Simulation summary

When the (10-10) surface of TaN in P63/mmc (5.1 Å film) is calculated with r2SCAN meta-GGA (remark: doubtful: it includes the strain energy of another functional's geometry), the specific surface energy is 2.25 J/m².
We ran DFT (PBEsol) on the (100) surface of C54 TiGe2 in Fddd (3.7 Å film) and found that its specific surface energy is 1.65 J/m².
We ran PET-OMat-S (machine-learned potential) on the (001) surface of lautite (CuAsS) in Pnma (10.7 Å film) and found that its specific surface energy is 0.90 J/m².
When a (100)-oriented surface of WCu in #129 (6.4 Å film) is calculated with DFT (PBEsol), the specific surface energy is 2.69 J/m².